Simulation summary

formula, space group, functional, result
NdCu2Ge2, I4/mmm, r2SCAN meta-GGA, imaginary dielectric function ε_2 (interband only) at 0.5 eV 13; imaginary dielectric function ε_2 (interband only) at 0.75 eV 15; imaginary dielectric function ε_2 (interband only) at 1 eV 25; imaginary dielectric function ε_2 (interband only) at 1.25 eV 26; imaginary dielectric function ε_2 (interband only) at 1.5 eV 21; imaginary dielectric function ε_2 (interband only) at 2 eV 16
Sc2MgAl, P4/mmm, r2SCAN meta-GGA, V_zz(Sc) -0.12 ×10²¹ V/m²; EFG asymmetry (Sc) 0.00; magnitude of the Sc quadrupole coupling constant 0.613 MHz; highest ν_NQR(Sc) 0.131 MHz; V_zz(Mg) 0.79 ×10²¹ V/m²; EFG asymmetry (Mg) 0.00